First-principles data

- monoclinic Ag-Zn-Ga compound Ag3Zn3Ga2 [C2/m], (010) facet, film 5.1 angstroms in thickness: DFT-HSE06 work function 4.02 eV
- hexagonal Sr-Au-Al compound Sr2Au3Al6 [P-62m], (10-10) facet, film 6.9 angstroms in thickness: DFT-r2SCAN work function 3.43 eV
- orthorhombic Sc2ZrNiAu2Al3 [Amm2], (010) facet, film 12.5 angstroms in thickness: DFT-r2SCAN work function 3.78 eV
- tetragonal strontium scandium arsenide (SrScAs) [P4/nmm], (100) facet, film 10.6 angstroms in thickness: DFT-r2SCAN work function 3.19 eV
- tetragonal Mg-Zr-Pd compound MgZrPd2 [P4/mmm], (110) facet, film 9.1 angstroms in thickness: optB88-vdW work function 4.12 eV
- Hf-Ru-Ir compound Hf4Ru3Ir, (100) film, ~11 Å thick ({110} of the parent cubic lattice): DFT-HSE06 work function 4.47 eV
- tetragonal lanthanum scandium phosphide (LaScP) [I4/mmm], (100) facet, film 4.2 angstroms in thickness: DFT-PBEsol work function 2.86 eV
- HgBi2 [P-3m1], (10-10) surface, 15.6 Å film: rVV10 work function 4.33 eV
- Pd-Ag-Sn compound PdAgSn2, (11-20) film, thickness: approx. 10 Å: HSEsol work function 4.57 eV
- Pd3Cu [Pm-3m], (311) surface, 11.5 Å film: r2SCAN+rVV10 work function 4.93 eV
- tetragonal Fe-Pd-Cu compound FePd2Cu [P4/mmm], (110) facet, film 3.8 angstroms in thickness: DFT-HSE06 (remark: doubtful: the cells may be in different spin or electronic states, so their differences needn't come from the stated change) work function 4.65 eV
- monoclinic RuO2 (ruthenium dioxide) [C2/m], (100) facet, film 13.8 angstroms in thickness: DFT-r2SCAN work function 5.79 eV [measured: RuO2 (P42/mnm): work function 4.8 eV]